First-principles data

crystal, system, method, remark, "EB(Co 2p3/2) (EF = 0, calibrated to one experimental line) [eV]"
bare Co(0001), "surface Co atom (bonded to 9 Co, and to C of the adsorbate; 0.1 Å above the adsorbate-free surface's top heavy atom) beside intact adsorbed W(CO)6, coverage 1.19 per nm²", PBEsol ΔSCF on r²SCAN+rVV10 geometries, "its lab check passed, but had no case like this; its calibration, in a metal, may not carry over; at best metastable, as a reacted form is lower; about the mean of a spin-split line", 778.43
clean Si-Co-Si trilayer-terminated CoSi2(111), "surface Co atom (bonded to 7 Si, and to Br of the adsorbate; 0.5 Å below the adsorbate-free surface's top heavy atom; one of 2 alike) beside intact adsorbed TiBr4, surface coverage 0.91 nm⁻²", PBEsol ΔSCF on r²SCAN+rVV10 geometries, "its lab check passed, but had no case like this; partly dissociated, with a bond stretched by over 18%; its calibration, in a metal, may not carry over; at best metastable, as a reacted form is lower", 778.28